Calculated properties

Cl6 Ga1 K2 Y1 (space group R3) was studied in r²SCAN+rVV10 shifted to the HSE06 gap, where its lowest photon energy with direct absorption coefficient α_dir ≥ 1 μm⁻¹ equals 4.71 eV, its calculated E_onset − Eg equals 0.05 eV, its lowest photon energy with direct absorption coefficient α_dir ≥ 10 μm⁻¹ equals 4.84 eV, its coefficient of direct absorption for 589 nm light equals 0.00 per μm and its theoretical maximum power conversion efficiency of a 0.5 μm thick solar cell from direct absorption equals 0.0 %.
Within r2SCAN, Ba3 Mg3 Sn8 (space group Immm) is found to have an optical reflectivity R at 450 nm of 51 %, an optical reflectivity R at 550 nm of 49 %, an optical reflectivity R at 633 nm of 46 % and an optical reflectivity R at 650 nm of 45 %.
As1 Cd1 F1 Mg1 O4 (space group C2/c) was studied in r2SCAN, where its ΔEf equals -2.13 eV/atom.
Within r2SCAN, Rh2IrPt (space group P4/mmm) is found to have an interband ε2 averaged over 800–2500 nm of 96.
Ge1 Sn5 Te7 (space group C2/m) was studied in r²SCAN+rVV10, where its DOS(EF) equals 0.45 per eV per atom.
Within r²SCAN+rVV10, C4H7AgN2O3 (space group C2221) is found to have a rate of change of the band gap with pressure of -24.3 meV/GPa, a calculated band gap volume deformation potential of 0.68 eV, a calculated V(∂Eg^dir/∂V) of 0.73 eV and a K of 28.1 GPa.
Within r2SCAN, Mg3Pd2Ga9 (space group Immm) is found to have a product of resistivity and electron mean free path along the least favourable axis of 21.2 ×10⁻¹⁶ Ω m².
La6 Ni3 Sn14 (space group Pmm2) was studied in r2SCAN, where its nearest-neighbour Ni–Sn distance equals 2.51 Å, its shortest Sn–Sn bond length equals 2.89 Å and its nearest-neighbour La–Sn distance equals 3.26 Å.